Computed values

Within RPBE//r2SCAN+rVV10, an inhibitor layer of HCOOH (bound by HCOOH → CHO2* + ½ H2) on bare Cu(111) (1.48 nm² cell) (remark: r2SCAN+rVV10 missed its lab check on layers' densities and losses) is found to have a saturation uptake per unit area, until sites run out or further molecules gain over 0.5 eV less than the first of 5.4 molecules per nm².
Within PBE0-D3(BJ)/SMD//B3LYP-D4 with no outer waters, the aqueous conversion of [MoO3(C3H2O4)(H2O)]²⁻ (distorted octahedral, singlet, ligand bound by 2 carboxyl O) to [MoO3(C3H2O4)]²⁻ (trigonal bipyramidal, singlet, ligand bound by 2 carboxyl O) (balanced by liquid water; ligand, in any protonation state: malonate) (remark: not checked against measurements) is found to have a standard Gibbs free energy change at 25 °C of -11.0 kJ/mol.
antipolar orthorhombic (Pbca) Hf0.5Zr0.5O2 with In on 12.5% of the cation sites and Nb on 12.5% of the cation sites (stress-free, one quasi-random Hf12Zr12In4Nb4O64 cell) was studied in r2SCAN+rVV10, where its mean Bader net atomic charge on indium equals 2.04 e, its mean Bader net atomic charge on hafnium equals 2.73 e, its mean Bader net atomic charge on zirconium equals 2.69 e, its mean Bader net atomic charge on niobium equals 2.88 e and its mean Bader net atomic charge on oxygen equals -1.32 e.
Within ωB97X-D3(BJ), gaseous InMe3(thf)⁺ (doublet, cation of: trimethyl(tetrahydrofuran)indium) is found to have a largest carbon–indium–oxygen bond angle of 100 degrees.
A F_i center in Ge-I (in the q = -1 charge state) was studied in r²SCAN, where its fluorine–germanium distance for the 4 closest germanium neighbors equals 2.43 Å, its spring constant along the F–Ge axis for each of the 4 nearest Ge atoms equals -0.4 eV/Å², its F–Ge distance (5th to 10th nearest Ge atoms) equals 2.86 Å and its bond-stretching force constant k between F and its 5th through 10th closest Ge atoms equals 0.7 eV/Å².
HfO2:Zr in the polar orthorhombic phase at 50% cation substitution, the dopants filling adjacent (010) cation planes in turn (stress-free conditions, Hf16Zr16O64 computational cell, concerted polarization reversal of the whole cell via the tetragonal state) was studied in r2SCAN+rVV10 (remark: this method missed its lab check; real films switch at far lower fields), where its E_c (intrinsic, max. path slope, forward) equals 15.1 MV/cm and its intrinsic coercive field for backward switching, from the steepest slope of the energy path equals 15.1 MV/cm.
an isolated pair of neutral F and W atoms (lowest electronic state found, relative to the separate atoms) was studied in scalar-relativistic MP2 (remark: not checked against measurements; lacks spin-orbit coupling, which matters here), where its interaction energy at a separation of 0.8 Å equals 161.7 eV, its interaction energy at a separation of 0.9 Å equals 93.79 eV, its interaction energy at a separation of 1 Å equals 54.16 eV, its interaction energy at a separation of 1.1 Å equals 30.26 eV, its interaction energy at a separation of 1.2 Å equals 15.55 eV and its interaction energy at a separation of 1.3 Å equals 6.590 eV.
An ordered monolayer of the carboxylic acid C13H26O2 (R-COOH → RCOO* + H*, R = dodecyl, H* on a surface anion) on bare (001)-oriented monoclinic HfO2 surface was studied in BEEF-vdW on rev-vdW-DF2 geometries (remark: this kind of calculation missed its lab check; at one density or more, includes a rearrangement of the surface), where its surface coverage giving the lowest energy per molecule, out of 2.53 and 3.79 equals 2.53 molecules/nm².
Within DD-RSH-CAM, a Ru_B center in Al7BN8 [No. 8] (ordered phase of the alloy) is found to have a d_NN(Ru–N) at q = 0 of 2.03 Å, a displacement of Ru from the lattice site in charge state 0 of 0.30 Å, a d_NN(Ru–N) at q = -1 of 2.14 Å, a displacement of Ru from the lattice site in charge state -1 of 0.31 Å, a d_NN(Ru–N) at q = -2 of 2.25 Å and a displacement of Ru from the lattice site in charge state -2 of 0.12 Å.
The (Pt_Si–O_i) defect complex in diamond cubic Si (charge -1, Cs symmetry, local vibrational mode: the 2nd highest of 2, mostly of atoms other than the defect's O) was studied in r²SCAN, where its harmonic wavenumber equals 597 cm⁻¹ and its harmonic frequency calculated in the 64-atom host supercell with one k-point equals 592 cm⁻¹.
Within ωB97M(2)//PBE0-D3(BJ), the gas-phase reaction Al(EtCp)I2 → Al(CH3)I2 + cyclo[C(CH2)CHCHCHCH] (remark: not checked against measurements) is found to have a molar enthalpy of reaction at 298 K of 160.1 kJ/mol.
Within r2SCAN-D4//ωB97X-D3(BJ), the gas-phase dissociative electron attachment e⁻ + In(dmae) → In⁻ + dmae (dmae: 2-dimethylaminoethoxo) (remark: not checked against measurements; an atom's spin-orbit lowering may be too small) is found to have a thermochemical onset at 0 K of 3.09 eV.